First-principles data

[PBEsol] LiPt₄Cd₃ (I4/mmm, #139): cell volume per atom = 15.9 Å³ per atom
[HSE06] Ta3Ru (P4/mmm): cell volume per atom = 16.8 Å³ per atom
[PET-OMat-S (machine-learned potential)] Al₂Ni₄ZrY (P6̄m2, #187): cell volume per atom = 15.5 Å³ per atom
[PET-MAD-S 1.6 (machine-learned potential)] ordered Sn₀.₂Ge₀.₄Si₀.₄ (Cm, #8): cell volume per atom = 23.9 Å³ per atom